DFT results

Q: What does PET-OMAD-S (machine-learned potential) give for SrSnC (P4/nmm)?
A: The heat of formation is 0.35 eV atom⁻¹.

Task: estimate the r2SCAN result for Na3H2At (I4/mmm) (+2% biaxial strain in the (001) plane) (remark: without LO-TO splitting).
Answer: ω_max(Γ) 783 cm^-1

Q: What does PBEsol give for tetragonal Hf2Ti2O (P4/mmm) (+2% uniaxial strain along [110])?
A: The atomic volume is 15.8 Å³/atom.

Task: estimate the WC result for NbRuCu (P63/mmc) (on the lattice of NbRuIr).
Answer: calculated bandgap 0.00 eV

Q: What does PBEsol give for orthorhombic Zn3Se2Te (Imm2) (-1.5% biaxial strain in the (001) plane)?
A: The atomic volume is 23.8 Å³/atom.

Task: estimate the HSE06 result for In3GaP2Sb2 (C2/m) (remark: without LO-TO splitting).
Answer: ω_max(Γ) 225 cm^-1

Task: estimate the PBEsol result for Ru2Cu (I4/mmm).
Answer: average DOS within approximately ±0.2 eV of the Fermi level 0.732 states/eV per atom, mean magnitude of the group velocity on the Fermi surface 5.075 10⁵ m/s, directionally averaged bare plasma frequency 6.569 eV, intraband plasma energy for polarisation parallel to the basal plane 7.182 eV, ω_p ∥ c 5.131 eV and mean ρ_0 × λ over crystal directions 6.699 10⁻¹⁶ Ω m²

Task: estimate the HSE06 result for trigonal V2TiSiC4 (P3m1) (+1.5% uniaxial strain along [0001]).
Answer: lowest ω_opt(Γ) (< 0 if imaginary) 105.5 cm^-1

Task: estimate the AM05 result for tetragonal HfNbO4 (I-4m2) (at 8 GPa).
Answer: atomic volume 12.7 Å³/atom

Task: estimate the OFR2 result for monoclinic CdTe5 (P2/m).
Answer: atomic volume 30.6 Å³/atom

Q: What does PET-MAD-S 1.6 (machine-learned potential) give for Pd5GaSe (P4/mmm)?
A: The bulk modulus K is 129 GPa.

Q: What does HSE06 give for orthorhombic HfTiC2 (Pmmn) (on the lattice of HfZrC2)?
A: The average DOS within approximately ±0.2 eV of the Fermi level is 0.088 states/eV per atom.

Q: What does HSE06 give for rhombohedral In3Al2As3Sb2 (R3m)?
A: The calculated bandgap is 0.20 eV.

Q: What does B3LYP give for rhombohedral CO2 (R-3c)?
A: The calculated lowest direct bandgap is 8.767 eV.

Q: What does r2SCAN give for trigonal Fr2HfF6 (P-3m1)?
A: The heat of formation is -3.68 eV atom⁻¹.

Task: estimate the WC+SOC result for hexagonal ScB2 (P6/mmm) (on the lattice of AlB2).
Answer: average DOS within approximately ±0.2 eV of the Fermi level 0.277 states/eV per atom and mean magnitude of the group velocity on the Fermi surface 6.379 10⁵ m/s